First-principles data

Task: estimate the r²SCAN on HSE06 geometries result for Al on Zr's site next to F on O's site in monoclinic ZrO2 (P21/c) (charge +1, spin 1/2, on the O site with 3 Zr at a mean 2.09 Å, about C1 symmetry, nucleus: O with 4 Zr at 2.15 to 2.32 Å, 2.55 Å from the atom with the most spin) (remark: a lower, rearranged state exists; in a test radical the isotropic part was over 25% off the all-electron value).
Answer: ¹⁷O Fermi contact term -6.52 MHz and anisotropic part b of the ¹⁷O hyperfine interaction (A∥ = a_iso + 2b) -4.51 MHz

Task: estimate the PBEsol on r²SCAN geometries result for vacancy-mediated migration of gallium in ruthenium monosilicide (RuSi) (Pm-3m, no. 221) (substituting for Si, as a complex with a vacant Si site) (remark: not checked against measurements; may not be converged with the cell's size).
Answer: binding energy of the solute–vacancy pair (positive values mean binding) -0.13 eV

Task: estimate the HISS result for an Al_Zr center in HZO (HfZrO4) (Pc, no. 7) (total spin moment of 2 μB in the +1 charge state and 1 μB in the 0 charge state) (remark: the same atoms are lower as another defect; the host itself traps this carrier about as well; this method missed its lab check).
Answer: (+/0) CTL above the VBM 1.06 eV and (+/0) CTL below the CBM 5.43 eV

Q: What does r²SCAN+rVV10//rev-vdW-DF2 give for CH3CH(CH3)OH on C2H5-precovered Ru(0001) (4.9 C2H5/nm²) (surface cell area 1.02 nm²) (remark: the same calculation in rev-vdW-DF2 missed its lab check on clean surfaces; the layer has a lower arrangement that the search missed; the search may have missed a lower arrangement of the layer)?
A: The adsorption energy E_ads (negative = bound) is -0.79 eV and the ΔE_ads relative to the clean surface (positive = weaker adsorption) is 0.32 eV.